DFT results

PBEsol on r2SCAN geometries gives Cu on Nb's site in amorphous NbN (mean over sites) (remark: not checked against measurements; a learned potential made the glass; some hops differ from the host atom's; some hops end in hardly any well; only 2 sites gave a value; sites were chosen for an easy hop of the host's atom) a relative activation energy for vacancy hopping vs Nb (barrier difference less binding) of -2.24 eV.
optB88-vdW//rev-vdW-DF2 predicts that the reaction Pt(cyclo[CCHCHCHCH])(CH3)3* → Pt(CH3)3* + cyclo[CCHCHCHCH]* on Si-terminated PtSi(011) (axes b < a < c) (remark: this method puts whole depositions too far uphill) has a reaction energy for separately adsorbed reactants and products of -0.41 eV.
RPBE//rev-vdW-DF2 predicts that the reaction WF* + H* → W* + HF* on W(110) (remark: this method puts whole depositions too far uphill) has a reaction energy for separately adsorbed reactants and products of 2.31 eV.
DFT (PBEsol) predicts that Zn-for-Al substitution at the Σ5 (310)[001] symmetric tilt grain boundary in RuAl of CsCl type (Γ = 1/0.84 atoms/nm²) (remark: not checked against measurements) has a Rice-Wang embrittlement energy per solute atom, signed negative for embrittlers and positive for cohesion enhancers, solute not redistributed after cleavage of -0.09 eV.
hybrid DFT (HSE06) predicts that Zn incorporated on the Si sublattice (Zn<sub>Si</sub>) in beta-trisilicon tetranitride (P6<sub>3</sub>/m, hexagonal) (N↑ − N↓ equivalent to 1 μB at q = +1 and 2 μB at q = 0) (remark: the spin is unsure; a lower electronic state was found; one vibration describes it poorly; such barriers missed their lab check, and real ones can be far lower) has a classical e⁻ capture barrier (CCD curve crossing, q<sub>initial</sub> = +1) of 1.27 eV.
PBEsol on r2SCAN geometries predicts that a single Li atom inserted into an amorphous SiCN:H network with 21 at.% H (net charge +1, mean of the cells) (remark: not checked against measurements; the glass is a bond-switching model; the guest binds to a flaw of the glass in some cells) has an energy barrier to migrate 10 Å from the most stable site of 1.31 eV.
r2SCAN ΔSCF on HSE06 geometries predicts that an O atom (bonded to 1 P at 1.63 Å and 1 Si at 1.64 Å with an angle of 151°; bonded to the added P; at the Si0.75Ge0.25/SiO2 interface at the channel's lower face) at a Si dangling bond (backed by two Ge and one O) with P in place of the Si (charge 0; 0.3 Å into the Si0.75Ge0.25 from the Si0.75Ge0.25/SiO2 interface at the channel's lower face) in a stack of HfO<sub>2</sub>/SiO<sub>2</sub>/Si<sub>0.75</sub>Ge<sub>0.25</sub>(001) (channel strained to Si) (remark: atoms' shifts narrowly missed their lab check; one small model of the interface; the alloy is an ordered stand-in) has an O 1s core-level shift (CLS) referenced to the same atom in the defect-free cell of 0.17 eV.
ωB97M-V//PBE0-D3(BJ) predicts that the gas-phase reaction Zr(NEt2)4 → Zr(NEt2)3 + NEt2 (remark: not checked against measurements) has a bond dissociation enthalpy, ΔH_298 of 371.0 kJ/mol, a ΔG (298 K, 1 bar) of 309 kJ/mol, a ΔG (500 K, 1 bar) of 265 kJ/mol and a ΔG (700 K, 1 bar) of 223 kJ/mol.
HSE06-D3//r2SCAN+rVV10 gives NiCp2 adsorbed on Si(100)-(2×1), with one OH and one H on each dimer, and every OH on the same side of the row (molecular adsorbate, areal density 0.85 nm⁻²) (remark: not checked against measurements; at best metastable, as a reacted form is lower in r2SCAN+rVV10) an adsorption energy (negative if bound) of -0.62 eV.
DFT (PBEsol) gives ordered Si-for-N substitution (1 per 8 N sites) in gallium mononitride (P6<sub>3</sub>mc, hexagonal) (hexagonal wurtzite, P3m1-symmetric Ga<sub>8</sub>N<sub>7</sub>Si cell with no net charge, stretched along [0001], free of lateral and shear stress) a true tensile stress at 1% strain of 2.79 GPa, a true tensile stress at 2.5% strain of 6.93 GPa, a true tensile stress at 5% strain of 13.4 GPa, a true tensile stress at 7.5% strain of 18.5 GPa, a true tensile stress at 8.8% strain of 20.2 GPa and a true tensile stress at 10% strain of 21.3 GPa.
RPBE on r2SCAN geometries gives Ni interstitial migration in elemental tantalum (Im-3m, cubic) (remark: the same calculation in r2SCAN missed its lab check) a maximum saddle-point energy along the path, referenced to the guest atom on a substitutional site of 2.50 eV.
RPBE gives interstitial O at the asymmetric 52.2° grain boundary (3 -4 0)/(2 -11 10) (Σ75) in bcc Mo (site ranked 1 of 142 from the most stable by a learned potential, 0.67 solute atoms per nm²) (remark: not checked against measurements) a solute energy relative to that at its most favourable site in bulk Mo (negative values indicate a segregation tendency) of -2.71 eV.
HSE06 on r2SCAN geometries predicts that a Zn atom (bonded to 4 O at 1.97 to 2.05 Å) in amorphous In-Ga-Zn oxide (In:Ga:Zn = 4:1:1) (defect-free, quenched sample 4) (remark: such values missed their lab check; a learned potential made the glass) has a C_Q (e²qQ/h) of ⁶⁷Zn of -16.0 MHz.
r2SCAN+rVV10 gives polar orthorhombic (Pca21) Hf<sub>0.5</sub>Zr<sub>0.5</sub>O<sub>2</sub> with Y on 6.25% of the cation sites and compensating vacancies on 1.56% of the O sites (ε = +3% (biaxial), (001) film, Hf<sub>15</sub>Zr<sub>15</sub>Y<sub>2</sub>O<sub>63</sub> SQS supercell, uniform P reversal, oxygen moving across the cation planes via a Pbcm structure) a volume per cation site at the transition state of 34.06 Å3 and a calculated VBM–CBM gap (at the transition state) of 3.40 eV.
PBEsol + Boltzmann transport with a constant mean free path predicts that BaIn2 (Imma) (r2SCAN structure, axes a < b < c) (remark: not checked against measurements) has a transverse Lorentz-force magnetoresistance Δρ/ρ (mean over three axes, B × MFP = 100 T nm) of 3.5 %, a transverse Lorentz-force magnetoresistance Δρ/ρ (mean over three axes, B × MFP = 1000 T nm) of 120 %, an orbital contribution to the longitudinal magnetoresistance at Bλ = 100 T nm, averaged over x, y and z of 1.9 % and an orbital contribution to the longitudinal magnetoresistance at Bλ = 1000 T nm, averaged over x, y and z of 38 %.
optB88-vdW//rev-vdW-DF2 predicts that the reaction Al(CH3CH(CH2)CH3)2(N(CH3)2)* → Al(CH3CH(CH2)CH3)2* + N(CH3)2* on Al-terminated γ-TiAl(110) (remark: the same calculation in rev-vdW-DF2 missed its lab check) has a forward activation barrier from the adsorbed reactant of 0.68 eV and an E<sub>TS</sub> relative to the gas-phase reactant of -1.28 eV.
rev-vdW-DF2 predicts that bond cleavage in CH<sub>3</sub>CH(CH<sub>3</sub>)OH* yielding CH<sub>3</sub>CH(CH<sub>2</sub>)OH* and H* on the (0001) facet of Ru after preadsorption of 1.9 C5H4Et per nm² (surface cell area 1.59 nm²) (remark: this method missed its lab check on clean surfaces' barriers) has a forward activation barrier from the adsorbed reactant of 0.89 eV.
DFT (PBEsol) predicts that B19 RhMo (DFT-r2SCAN optimised structure, b<sub>0</sub> < a<sub>0</sub> < c<sub>0</sub>) (remark: the lattice has imaginary phonons at 295 K in one or more functionals) has a (ρ₀λ)_a, constant mean free path of 6.58 ×10⁻¹⁶ Ω m², a (ρ₀λ)_b, constant mean free path of 5.35 ×10⁻¹⁶ Ω m², a product of bulk resistivity and electron mean free path for current along c, with constant mean free path of 7.68 ×10⁻¹⁶ Ω m² and a ρλ product (constant mean free path, from the direction-averaged conductivity) of 6.39 ×10⁻¹⁶ Ω m².
rev-vdW-DF2 predicts that the reaction CH3N* → CH3* + N* on Si-terminated CoSi2(111) (remark: not checked against measurements; the surface itself rearranges) has a reaction energy for separately adsorbed reactants and products of 0.26 eV.
DFT (PBEsol) gives Zr-doped Pbcn HfO<sub>2</sub> (25 cat.% Zr) (0 GPa, Hf<sub>24</sub>Zr<sub>8</sub>O<sub>64</sub> quasirandom supercell, single configuration) a calculated VBM–CBM gap (counting any defect levels) of 4.63 eV.
ωB97X-V predicts that the product complex of the gas-phase ligand exchange MoO2(acac)2 + AlH3 → MoH(O)2(acac) + AlH2(acac) (singlet; acac: acetylacetonate) has a r(Al–O) for the bond made in the reaction of 1.83 Å and a Mayer bond order of the new Al–O bond made by the reaction of 1.38.
rev-vdW-DF2 gives H(ads) on the (Al,Ni)-terminated (110) face of NiAl (hydrogen coverage of 1.4 nm⁻², most stable position) (remark: this method missed its lab check on pure metals) a ΔE<sub>ads</sub> for ½ H<sub>2</sub>(g) + * → H* (negative if exothermic) of -0.34 eV.
HSE06 ΔSCF on r2SCAN geometries predicts that amorphous Ga-Zn oxide (Ga:Zn = 1:5) (defect-free, quenched sample 1) (remark: such values missed their lab check; a learned potential made the glass) has a change in mean [BE(O 1s) − BE(Ga 2p)] vs. crystalline β-Ga<sub>2</sub>O<sub>3</sub> of -0.06 eV and a mean O 1s − Zn 2p core-level binding energy difference minus that of crystalline ZnO of -0.12 eV.
PBEsol (partly with r2SCAN force constants) + T-matrix and Boltzmann transport predicts that Ce on C's site in C (Fd-3m) (neutral, 1e20 defects/cm³) (remark: the same calculation in r2SCAN missed its lab check; from a small supercell, whose images affect the defect strongly) has an average phonon-defect scattering rate at 4 THz due to the mass difference only of 11 ns⁻¹, an average phonon-defect scattering rate at 6 THz due to the mass difference only of 390 ns⁻¹, an average phonon-defect scattering rate at 8 THz due to the mass difference only of 490 ns⁻¹, an average phonon-defect scattering rate at 12 THz due to the mass difference only of 85 ns⁻¹, an average phonon-defect scattering rate at 16 THz due to the mass difference only of 57 ns⁻¹ and an average phonon-defect scattering rate at 24 THz due to the mass difference only of 80 ns⁻¹.
LAK + Boltzmann transport with a constant mean free path gives Cd<sub>2</sub>PdLa (Cmcm, orthorhombic) (r²SCAN geometry, a < c < b setting) (remark: the same calculation in r2SCAN missed its lab check; a component's sign depends on the scattering that is assumed; so anisotropic that a polycrystal's value can lie far from the mean) an initial slope dρ_H/dB of the ordinary Hall resistivity for B ∥ a at 295 K (negative if electron-like) of 0.758 ×10⁻¹⁰ m³/C, an ordinary low-field Hall coefficient R<sub>H</sub> for B ∥ b at 295 K (negative for electrons) of 4.92 ×10⁻¹⁰ m³/C, a 295 K low-field ordinary Hall coefficient (B along c, electrons negative, holes positive) of 4.38 ×10⁻¹⁰ m³/C and an ordinary Hall effect (OHE) coefficient averaged over orientations at 295 K (weak field, negative for electrons) of 3.35 ×10⁻¹⁰ m³/C.
r2SCAN+rVV10 predicts that the reaction Si-O + H2 → Si-H + H-O of one molecule with one Si-O bond in phosphosilicate glass (PSG) with P:Si = 1:8 (Si<sub>32</sub>P<sub>4</sub>O<sub>74</sub> model) (one bond selected for low E<sub>TS</sub>, r = 1.63 Å, CN(attacked Si) = 4 O, CN(leaving O) = 2 Si, θ(Si–O–Si) = 132°) (remark: barely checked against measurements; the glass is a bond-switching model; probably about 0.2 eV too low, to judge by coupled cluster on molecules) has an energy of the transition state with respect to the separated reactants (free molecule and glass) of 2.09 eV and an activation energy E<sub>a</sub> from the lowest-energy pre-reaction state at the bond of 2.24 eV.
ωB97M-V without VV10//ωB97X-D3(BJ) gives gaseous MoO2MeCl (name: chloro(methyl)dioxomolybdenum) (remark: not checked against measurements) a static electronic polarizability (α<sub>xx</sub> + α<sub>yy</sub> + α<sub>zz</sub>)/3 of 10.6 Å3.
HSE06 on r2SCAN geometries predicts that an O atom (bonded to 1 In and 2 Zn at 1.87 to 2.00 Å) in amorphous indium zinc oxide with an atomic In:Zn ratio of 1:1 (quenched sample no. 1, free of defects) (remark: such values missed their lab check; a learned potential made the glass) has a ¹⁷O C_Q of 4.51 MHz.
ωB97M-V//ωB97X-D3(BJ) gives the gas-phase dissociative ionization e⁻ + Se(NHMe)2 → Se(NHMe)⁺ + NHMe + 2 e⁻ (remark: not checked against measurements) a thermochemical threshold at 0 K of 10.18 eV.
ωB97M-V//r2SCAN+rVV10 predicts that SiCl<sub>4</sub>* on β-Ga<sub>2</sub>O<sub>3</sub>(010) fluorinated with 2.9 on-top and 8.7 bridging F per nm² (coverage 0.73 per nm², reacted: split into SiCl3 (on F) and Cl (on Ga), 1 Si-Cl bond opened) (remark: not checked against measurements; the surface is metastable, as it has a lower form; other products may be lower) has an E<sub>ads</sub> for reactive adsorption from the gas phase (negative if exothermic) of -1.47 eV.
rev-vdW-DF2 gives an ordered monolayer of the thiol C18H38S (R-SH → RS* + H*, R = octadecyl, H* on a surface anion) on bare rutile SnO2(110) (molecular coverage 3.11 nm⁻², 2 per periodic cell) (remark: this kind of calculation missed its lab check; sensitive to the slab's thickness; such changes were mostly too negative) a coating-induced vacuum level shift without band bending of -1.37 eV.
PW6B95-D3(BJ)//ωB97X-D3(BJ) gives the AlCl₃···CH₃OH precursor complex on the gas-phase protolysis pathway to Al(CH₃O)Cl₂ + HCl (spin singlet) (remark: not checked against measurements) a ΔH_298 with respect to the isolated reactants of -127.9 kJ/mol.